At the r2SCAN+rVV10 level, a C atom (in a molecule with no bond to the surface; bonded to 2 H, C and P) of intact adsorbed BuPO3H2 on amorphous SiO₂ surface at a coverage of 4.1 Si-CH₃ groups per nm² (surface coverage 0.69 nm⁻²) (remark: one small patch, and a learned potential made the glass) shows a C–H bond length of 1.09 angstrom, an interatomic distance between bonded C atoms of 1.53 angstrom, a C–P bond length of 1.79 angstrom and a vertical offset Δz from the highest non-H atom of the pre-adsorption surface of 0.9 angstrom.